According to LAK, WCdInF6 (P312) (remark: doubtful: a missing or small moment may come from starting with too little spin, or none) has a calculated VBM–CBM gap of 0.00 eV.